Calculated properties

HCl-covered Cu₂O(111) (7.3 HCl/nm², initially bare), 1.24 nm² cell by r2SCAN+rVV10 (remark: a rebuilt layer, which a real surface needn't reach; from a provisional projection) => mean ICOHP before the modification step for the back bonds to copper that remain intact, at a lifted surface copper atom bonded to 3 of the added chlorine atoms -0.74 eV, mean ICOHP of unbroken backbonds to Cu after surface modification (lifted surface Cu bound to 3 of the added Cl atoms) -0.43 eV